DFT-PBEsol predicts that tetragonal ordered Hf0.5Zr0.5O2 (I4_1/a, tetragonal) (biaxially strained by +4.5% in the (001) plane) (remark: doubtful) has a c-axis lattice parameter of 10.16 Å, a shortest Hf–neighbor distance in the first coordination shell of 2.071 Å, a distance from hafnium to the furthest atom in its first coordination sphere of 2.071 Å and a relative change in the (001) interplanar spacing of -1.452 %.
DFT-r2SCAN gives tetragonal SrMn2BiO6 (I4mm, tetragonal) (uniaxial strain ∥ [100]: -3.6%) a c-axis lattice parameter of 7.890 Å, a ρ of 7.316 g/cm³, a mean nearest-neighbor separation of 2.016 Å, a shortest Sr–neighbor distance in the first coordination shell of 2.633 Å, a distance from strontium to the furthest atom in its first coordination sphere of 2.822 Å and a mean ε_trans of 0.990 %.
DFT-PBEsol predicts that tetragonal CoNiCu (I4mm, tetragonal) (biaxially strained by +1% in the (100) plane) has a c-axis lattice parameter of 10.69 Å, a ρ of 9.242 g/cm³, a mean nearest-neighbor separation of 2.428 Å, a shortest Co–neighbor distance in the first coordination shell of 2.418 Å, a distance from cobalt to the furthest atom in its first coordination sphere of 2.536 Å and a relative change in the (100) interplanar spacing of -0.642 %.
DFT-PBEsol gives monoclinic InCu7O4 (P2/m, monoclinic) (uniaxial strain ∥ [001]: +2%) (remark: doubtful) a c-axis lattice parameter of 6.967 Å.